Sb2Se2Te (R3m), Se-site P (P_Se) (6-fold site), 1 in every 14 substituted by GAM (remark: doubtful: it includes the strain energy of another functional's geometry) -> substitution energy E_sub 1.49 eV
tetragonal zircon BVO (I4_1/amd), Bi-site Ag (Ag_Bi), 1 in every 8 substituted by r2SCAN -> substitution energy E_sub 5.63 eV
ordered Hf0.25Zr0.25Ti1.5Pd2InSb (C2) by PBEsol (remark: doubtful) -> electron effective mass m* 1.05 m_0
BiSbAsP (P1) by PBEsol -> calculated electronic band gap 0.00 eV
ScRh4 (I4/m) by PET-MAD-S 1.6 (machine-learned potential) -> polycrystalline shear modulus in the Voigt-Reuss-Hill approximation 89.91 GPa, E_VRH 232.6 GPa, second-order elastic constant C11 288.2 GPa, second-order elastic constant C12 131.1 GPa, second-order elastic constant C13 142.4 GPa, second-order elastic constant C33 279.0 GPa
Hg2ZnTe3 (Cc), (010) surface plane, 13.5-Å-thick slab by PBEsol -> electron affinity (EA) 4.29 eV
Ca2Fe2Ge2N (C2/m) by r2SCAN -> minimum distance between any two atoms 1.721 angstrom
Nb5Pt4Cu (P4/mmm), neutral Nb vacancy (V_Nb) (site 3 of 3), periodic cell with 40 atoms by r2SCAN -> mean outward relaxation of the nearest neighbours around the defect -0.037 angstrom, displacement d_max of the most displaced host atom 0.136 angstrom
Ta7In (Cmmm), In-site Hg (Hg_In), with 25% mercury by r2SCAN -> unit cell dimension a 6.590 angstrom, cell parameter along the b axis 13.10 angstrom, c lattice constant 3.401 angstrom, mean dopant-site bond length (CN = 14) 3.113 angstrom, volume change per atom -0.358 %
CdSnS2 (P4/mmm), Sn-site Ga (Ga_Sn), 1 in every 8 substituted by r2SCAN+rVV10 -> density of states N(E) averaged over approximately E_F ± 0.4 eV 0.162 states/eV per atom
ordered Rb0.5K0.5HI2 (I422) by r2SCAN -> volume 36.6 A^3/atom
AlB2-type zirconium diboride by r2SCAN -> density of states N(E) averaged over approximately E_F ± 0.4 eV 0.089 states/eV per atom
HNiOCl (P6_3mc), (11-20) surface plane, 6.6-Å-thick slab by r2SCAN -> specific surface energy 0.50 J/m2
TiNbMo (P3m1) by PBEsol -> density of states N(E) averaged over approximately E_F ± 0.4 eV 1.143 states/eV per atom
AuCuSn2 (P-3m1), (10-10) surface plane, 3.7-Å-thick slab by HSE06 -> calculated electronic band gap 0.00 eV
Ti5Ru (P63/mmc), (10-10) surface, 14.1 Å film by PBEsol -> E_vac − E_F 3.88 eV
NdFe4Al8 (I4/mmm), neutral Fe antisite on the Al site (Fe_Al) (14-fold site), periodic cell with 26 atoms by rMS-RPBEl -> density of states N(E) averaged over approximately E_F ± 0.4 eV 0.588 states/eV per atom, spin polarisation near the Fermi level -20.45 %, net spin magnetization integrated over the cell 21.95 μ_B, largest on-site spin moment 2.717 μ_B
ScPd2Ag (P4/mmm), Cu substituting for Ag, 1 in 8 by PBEsol -> density of states N(E) averaged over approximately E_F ± 0.4 eV 0.475 states/eV per atom
Cu2HgSiS3Se (Cm), (010) surface plane, 3.9-Å-thick slab by HSE12s+SOC -> calculated min. direct gap 2.560 eV
La2NiSn4 (Amm2), (010) surface, 11.3 Å film by r2SCAN -> E_vac − E_F 3.65 eV
Ti3WCo2 (P4/mmm) by PBEsol -> bulk elastic modulus 195 GPa
SrAu6Si (R-3m) by PBEsol -> density of states N(E) averaged over approximately E_F ± 0.2 eV 0.343 states/eV per atom
Pt4Ni8Al11Ga (I4/mmm) by WC -> density of states N(E) averaged over approximately E_F ± 0.4 eV 0.405 states/eV per atom
Ti5Nb3C2N6 (Pm), Hf substituting for Nb (next to 1 C and 5 N), 1 in 6 by r2SCAN -> density of states N(E) averaged over approximately E_F ± 0.4 eV 0.379 states/eV per atom